Computed values

Compound	Case	Functional	Remark	Result
bilayer of GaSe-type Ga2SSe (S-Ga-Ga-Se from the bottom) on GaSe sliding from AbbA BccB to AbbA CaaC stacking	bottom-up stacking notation, uppercase anions, strained into a commensurate 1×1 cell	r2SCAN+rVV10	not checked against measurements	interlayer binding energy (in AbbA BccB stacking) 14.96 meV/Å²; sliding barrier (out of AbbA BccB stacking) 15.00 meV per unit cell; sliding barrier per area (out of AbbA BccB stacking) 1.261 meV/Å²; sliding barrier (out of AbbA CaaC stacking) 13.43 meV per unit cell
bilayer of BiTeBr (Te-Bi-Br from the bottom) sliding from AbC AcB to AbC BaC stacking	bottom-up stacking notation, uppercase anions	DFT-LDA	not checked against measurements; the LDA lacks long-range dispersion	interlayer binding energy (in AbC BaC stacking) 10.56 meV/Å²
bilayer of α-In2Se3-type Ga2Te3 (fourfold side up) on α-In2Se3-type Ga2Te3 (fourfold side down) sliding from AbBcA BcAaB to AbBcA CaBbC stacking	bottom-up stacking notation, uppercase anions	DFT-LDA	not checked against measurements; rough, as the gap is nearly or fully closed; a layer's own planes slip at some shifts, so it may keep its form only by symmetry; the LDA lacks long-range dispersion	interlayer binding energy (in AbBcA BcAaB stacking) 16.58 meV/Å²
bilayer WSSe along the AbA BcB → AbA CaC sliding path (bottom layer S-W-Se, top layer Se-W-S, read upward)	with -2% biaxial strain applied, stacking notation starts at the bottom, capitals mark anions	DFT-LDA	not checked against measurements; the LDA lacks long-range dispersion	interlayer binding energy 11.81 meV/Å²